compound  symmetry  theory  result
Ba2Nd2Cu2Ti2O11  P4/mmm, #123  r²SCAN  electron density of states mass 2.1 m_e; effective density of conduction states at 300 K 7.6e+19 per cm³; distance to the next conduction band of its spin 0.00 eV; hole mass 0.59 m_e; hole density of states mass 2.7 m_e; effective density of valence states at 300 K 1.1e+20 per cm³
TlPt(SO4)2  C2/m, #12  r²SCAN  electron density of states mass 4.5 m_e; effective density of conduction states at 300 K 2.4e+20 per cm³; distance to the next conduction band of its spin 0.33 eV; hole mass 10 m_e; hole density of states mass 9.9 m_e; effective density of valence states at 300 K 7.8e+20 per cm³
Cd2Cr3O8  P-1, #2  r²SCAN+U  electron density of states mass 4.9 m_e; effective density of conduction states at 300 K 2.7e+20 per cm³; distance to the next conduction band of its spin 0.08 eV; distance to the conduction bottom of the other spin 1.76 eV; hole mass 2.8 m_e; hole density of states mass 3.8 m_e
Cs2RbAsCl6  Fm-3m, #225  r²SCAN+rVV10  electron density of states mass 1.8 m_e; effective density of conduction states at 300 K 6.1e+19 per cm³; distance to the next conduction band 0.34 eV; hole mass 1.5 m_e; hole density of states mass 3.5 m_e; effective density of valence states at 300 K 1.6e+20 per cm³
AgAlP2O7  P21/c, #14  r²SCAN  electron density of states mass 0.56 m_e; effective density of conduction states at 300 K 1e+19 per cm³; distance to the next conduction band 1.14 eV; hole mass 25 m_e; hole density of states mass 21 m_e; effective density of valence states at 300 K 2.4e+21 per cm³
Tl3CuMn2Cl9  C2/m, #12  r²SCAN+U  electron density of states mass 0.87 m_e; effective density of conduction states at 300 K 2.1e+19 per cm³; distance to the next conduction band of its spin 3.41 eV; hole mass 1.5 m_e; hole density of states mass 2.9 m_e; effective density of valence states at 300 K 1.2e+20 per cm³
C14H8O3  C2/c  r²SCAN+rVV10  electron density of states mass 2.5 m_e; effective density of conduction states at 300 K 1e+20 per cm³; distance to the next conduction band 0.37 eV; hole mass 7.0 m_e; hole density of states mass 8.8 m_e; effective density of valence states at 300 K 6.6e+20 per cm³
Rb3TlTe4  Immm, #71  r²SCAN+rVV10  electron density of states mass 1.4 m_e; effective density of conduction states at 300 K 4.3e+19 per cm³; distance to the next conduction band 1.30 eV; hole mass 1.7 m_e; hole density of states mass 3.1 m_e; effective density of valence states at 300 K 1.4e+20 per cm³
NaSr2LaTi4O12  P-42m, #111  r²SCAN  electron density of states mass 1.5 m_e; effective density of conduction states at 300 K 4.6e+19 per cm³; distance to the next conduction band 0.00 eV; hole mass 2.1 m_e; hole density of states mass 2.3 m_e; effective density of valence states at 300 K 8.5e+19 per cm³
Ba2LaCr2TaO8  P4/mmm, #123  r²SCAN+U  electron density of states mass 1.1 m_e; effective density of conduction states at 300 K 2.8e+19 per cm³; distance to the next conduction band of its spin 1.69 eV; hole mass 1.9 m_e; hole density of states mass 4.1 m_e; effective density of valence states at 300 K 2.1e+20 per cm³
Bi2Cu(SeO3)4  P21/c, #14  r²SCAN  electron density of states mass 8.7 m_e; effective density of conduction states at 300 K 6.5e+20 per cm³; distance to the next conduction band of its spin 1.88 eV; hole mass 22 m_e; hole density of states mass 11 m_e; effective density of valence states at 300 K 9.6e+20 per cm³
LiRhSe2  P-3m1, #164  r²SCAN  electron density of states mass 3.2 m_e; effective density of conduction states at 300 K 1.4e+20 per cm³; distance to the next conduction band 0.00 eV; hole mass 1.1 m_e; hole density of states mass 4.7 m_e; effective density of valence states at 300 K 2.6e+20 per cm³
Rb2Pu3RuO12  P2, #3  r²SCAN  electron density of states mass 3.5 m_e; effective density of conduction states at 300 K 1.6e+20 per cm³; distance to the next conduction band of its spin 0.00 eV; distance to the conduction bottom of the other spin 0.11 eV; hole mass 5.3 m_e; hole density of states mass 4.3 m_e
Ca2PbSnTe4  P4/mmm, #123  r²SCAN+rVV10  electron density of states mass 0.36 m_e; effective density of conduction states at 300 K 5.5e+18 per cm³; distance to the next conduction band 0.04 eV; hole mass 0.097 m_e; hole density of states mass 0.15 m_e; effective density of valence states at 300 K 1.5e+18 per cm³
KAu3SeS  P3m1, #156  r²SCAN+rVV10  electron density of states mass 0.67 m_e; effective density of conduction states at 300 K 1.4e+19 per cm³; distance to the next conduction band 1.24 eV; hole mass 0.46 m_e; hole density of states mass 0.92 m_e; effective density of valence states at 300 K 2.2e+19 per cm³
LaSe2F  C2/m, #12  r²SCAN  electron density of states mass 0.38 m_e; effective density of conduction states at 300 K 5.8e+18 per cm³; distance to the next conduction band 0.89 eV; hole mass 0.75 m_e; hole density of states mass 1.6 m_e; effective density of valence states at 300 K 5.2e+19 per cm³